Simulation summary

* hydrogenated amorphous silicon carbonitride (SiCN:H) with 21% H (modelled as Si46N32C26H28), reaction Si-H + HF → Si-F + H2 of one molecule with one Si-H bond, at one 1.49 Å bond picked for a low transition state, with the attacked Si bonded to 1 H, 1 N and 2 C, and the leaving H to 1 Si: PBE0-D3(BJ) on r2SCAN+rVV10 geometries (remark: the glass is a bond-switching model; this glass's gap and easiest reactions may be those of defects) theoretical Γ-point band gap of the cell before the molecule is introduced 4.64 eV, theoretical HOMO–LUMO gap of the reactant-complex cell at Γ 4.88 eV, theoretical product-state energy gap of the cell at the Gamma point 4.92 eV
* F/Si(100)-(2×1) with F-Si-Si-F dimers, etch step (*Ge)(*Si)SiF2 + HF(g) → (*Ge)SiF3 + *SiH (HF breaking the Si-Si back bond; once the site has reacted with 1 F2; Ge in place of one of the site's Si neighbours), 1.18 nm² supercell: r2SCAN+rVV10 newly formed Si–F bond distance in the product state 1.57 Å, newly formed Si–H bond distance in the product state 1.49 Å